DFT results

With r2SCAN, we obtain for TiCd₂O₄ (space group #227) a bulk modulus of 156 GPa. Calculations on Zr₄CN₃ (space group #221) with r2SCAN yield a bulk modulus of 257 GPa. With r2SCAN, we obtain for WTe3O12 (space group P-1) a bulk modulus of 99 GPa. With r2SCAN, we obtain for L21 SnTiRu₂ a bulk modulus of 225 GPa.